Calculated properties

Formula  Space group  System  Functional  Remark  Top optical phonon [cm⁻¹]
orthorhombic In2GaAs3  #44  same cell size and shape as In2GaP3  PET-MAD-S 1.6 (machine-learned potential)  without LO-TO splitting  287